When Cu4MnNiGe2S8 (Amm2) is calculated with WC (remark: doubtful: it includes the strain energy of another functional's geometry), the alloy formation enthalpy from the I4̄2m parent compounds Cu₂MnGeS₄ and Cu₂NiGeS₄ is 0.349 meV/atom.